Simulation summary

* 3C-SiC (F-43m), Al on Si's site next to a vacancy of C, 3C polytype, charge 0, spin 1/2, about Cs symmetry, nucleus: Si with 4 C at 1.87 to 1.89 Å, 3.02 Å from the atom with the most spin, mean of 2 alike: r2SCAN on HSE06 geometries Voronoi spin population of the atom 0.016 electrons
* monoclinic HfO2 (P21/c), S on O's site next to Sr on Hf's site, charge +1, spin 1/2, on the O site with 3 Hf at a mean 2.08 Å, about C1 symmetry, nucleus: Hf with 6 O at 2.02 to 2.21 Å and 1 S at 2.49 Å, 2.49 Å from the atom with the most spin: PBEsol on HSE06 geometries (remark: this charge is never the stable one) Voronoi spin population of the atom 0.006 electrons
* HfZrO4 (Pc), C on O's site next to W on Hf's site, polar orthorhombic phase, Hf and Zr in alternate (001) planes, charge -1, spin 1/2, on the O site with 1 Hf and 2 Zr at a mean 2.11 Å, about C1 symmetry, nucleus: Zr with 7 O at 2.04 to 2.24 Å, 3.41 Å from the atom with the most spin: PBEsol on HSE06 geometries Voronoi spin population of the atom 0.014 electrons
* hexagonal La2O3 (P-3m1, No. 164), Al(La)-N(O), charge 0, spin 1/2, on the O site with 6 La at a mean 2.73 Å, about Cs symmetry, nucleus: La with 6 O at 2.38 to 2.75 Å and 1 N at 2.70 Å, 2.7 Å from the atom with the most spin, mean of 2 alike: PBEsol on HSE06 geometries (remark: this charge is never the stable one) Voronoi spin population of the atom -0.002 electrons